{"compound": "C20H15NS", "space_group": "P21, monoclinic", "method": "r2SCAN+rVV10", "E_form [eV/atom]": 0.03}